DFT-r2SCAN gives orthorhombic Y2Ru2Ir3B4 [Fmmm] an Y 4d partial density of states at the Fermi level per eV per Y atom of 0.41, a Ru 4d partial density of states at the Fermi level per eV per Ru atom of 1.25, an Ir 5d partial density of states at the Fermi level per eV per Ir atom of 0.36 and a B 2p partial density of states at the Fermi level per eV per B atom of 0.25.